First-principles data

With DFT (LDA), we obtain for Bi incorporated on the Te sublattice (next to 3 Mn and 1 Pd) in PdMnTe<sub>2</sub> [R3m, No. 160] (1 in 14) (remark: doubtful: it includes the strain energy of another functional's geometry) a substitution energy E<sub>sub</sub> of 0.86 eV. With hybrid DFT (HSE06), we obtain for MoNb<sub>2</sub>Ti [Fm-3m, No. 225] a calculated VBM–CBM gap of 0.00 eV. Calculations on the (010) AlGa<sub>2</sub>B<sub>2</sub>P<sub>5</sub> surface [Cm, No. 8] (3.5 Å film) with MS1 yield an electron affinity of 3.81 eV. Calculations on the (010) surface of Tl2Cu2ZrS4 [C2/m] (7.4 Å film) with DFT (PBEsol) yield an electron affinity of 3.78 eV. Calculations on Ni substituting for Mn in CsMnF4 [P4/n] (1 in 4) with DFT (PBEsol) yield a calculated energy of the lowest unoccupied state relative to the highest occupied state of 0.040 eV. Calculations on SnHf<sub>6</sub>C [R-3, No. 148] with PET-OMAD-S (machine-learned potential) yield a bulk modulus K of 116 GPa. With DFT (r2SCAN), we obtain for Zr incorporated on the Gd sublattice in anti-Th3P4-type Gd<sub>4</sub>Sb<sub>3</sub> (1 in 16) (remark: doubtful: it includes the strain energy of another functional's geometry) a substitution energy E<sub>sub</sub> of 1.38 eV. With r2SCAN+rVV10, we obtain for Ge incorporated on the In sublattice in monoclinic indium tantalate (1 in 4) a substitution energy E<sub>sub</sub> of 2.52 eV. Calculations on the (010) surface of ScPb2BiO6 [P21/c] (5.8 Å film) with DFT (LDA) yield an electron affinity of 3.92 eV. Calculations on Bi incorporated on the Re sublattice in a sheet of ReZrSe<sub>4</sub> (1 in 6) with DFT (PBEsol) yield a substitution energy E<sub>sub</sub> of 0.52 eV. Calculations on the (001) surface of Pt4Sn [Imma] (22.0 Å film) with hybrid DFT (HSE06) yield a calculated VBM–CBM gap of 0.00 eV. Calculations on the (100) surface of Ca2ZnNAs [P21/m] (6.3 Å film) with SOGGA yield an electron affinity of 1.95 eV. Calculations on ordered HfTaSeTe<sub>0.5</sub>S<sub>2.5</sub> [Cm, No. 8] with rVV10 yield a near-Fermi-level density of states (DOS, window half-width ≈ 0.4 eV) of 0.412 states/eV per atom and a HfTaSeTe<sub>3</sub>–HfTaSeS<sub>3</sub> mixing energy (Pm endmembers as reference) of 14.47 meV per atom. With GW (G0W0@PBEsol), we obtain for ScY<sub>3</sub>O<sub>6</sub> [R-3, No. 148] a calculated largest energy gap near the Fermi level of 5.986 eV and a calculated energy of the lowest unoccupied state relative to the highest occupied state of 5.986 eV. With hybrid DFT (HSE06), we obtain for As incorporated on the Te sublattice (site 2 of 3) in Zn<sub>2</sub>HgTe<sub>3</sub> [Cc, No. 9] (16.7% As) a calculated largest energy gap near the Fermi level of 1.308 eV and a calculated energy of the lowest unoccupied state relative to the highest occupied state of 0.000 eV. Calculations on Se incorporated on the Te sublattice in V<sub>2</sub>Te [P4/nmm, No. 129] (1 in 8) with HSE06+D3(BJ) yield a near-Fermi-level density of states (DOS, window half-width ≈ 0.4 eV) of 0.511 states/eV per atom. With hybrid DFT (HSE06), we obtain for Sn incorporated on the Al sublattice in AlCuSSe [Cc, No. 9] (1 in 10) a calculated largest energy gap near the Fermi level of 0.996 eV, a calculated energy of the lowest unoccupied state relative to the highest occupied state of 0.590 eV, a net spin magnetic moment per cell of 1 μ_B and a largest on-site spin moment of 0.167 μ_B. Calculations on I incorporated on the Se sublattice (next to 3 Cd and 1 Zn) in ordered Cd<sub>0.75</sub>Zn<sub>0.25</sub>Se<sub>0.5</sub>Te<sub>0.5</sub> [Pm, No. 6] (1 in 8) with TM (remark: doubtful: it includes the strain energy of another functional's geometry) yield a substitution energy E<sub>sub</sub> of 1.18 eV. With DFT (r2SCAN), we obtain for a neutral F monovacancy in GaBaNaF<sub>6</sub> [P312, No. 149] (27-atom cell, from the pure elements) an energy of formation of 6.05 eV. With DFT (r2SCAN), we obtain for Cd incorporated on the Ag sublattice in Fe<sub>2</sub>CuAgO<sub>4</sub> [P-6m2, No. 187] (1 in 4) a calculated largest energy gap near the Fermi level of 0.300 eV and a calculated energy of the lowest unoccupied state relative to the highest occupied state of 0.000 eV. With r2SCAN+SOC, we obtain for the (110) InHf<sub>5</sub> surface [P4/mmm, No. 123] (8.8 Å film) a near-Fermi-level density of states (DOS, window half-width ≈ 0.2 eV) of 1.038 states/eV per atom. Calculations on PtPd3Te8 [C2/m] with r2SCAN+D3(BJ) yield a near-Fermi-level density of states (DOS, window half-width ≈ 0.4 eV) of 0.443 states/eV per atom. Experimentally, Lu2O3 (Ia-3) has an electron affinity of 2 eV. With HSE03, we obtain for the (0001) lutetium oxide surface [R-3c, No. 167] (9.8 Å film) an electron affinity of 1.12 eV. Calculations on the (100) USiS surface [P4/nmm, No. 129] (5.6 Å film) with DFT (LDA) yield a near-Fermi-level density of states (DOS, window half-width ≈ 0.2 eV) of 2.224 states/eV per atom, a spin polarization around the Fermi energy of 61.90 % and a largest on-site spin moment of 1.591 μ_B.